Ge5 O16 Pb7 in Pm, no. 6 by DFT-PBEsol -> energy relative to the composition-weighted average of Pb3O4 and Ge3O4 in their P42/mbc forms 155.5 meV/atom